Computed values

r2SCAN meta-GGA predicts that Sc4FeTe (space group C2/c) has a DOS within ~0.4 eV of EF of 0.770 states/eV per atom. DFT (PBEsol) predicts that the (100) surface of KLiZnTe2 (space group C2/m) (12.0 Å film) has an ionization potential of 4.19 eV.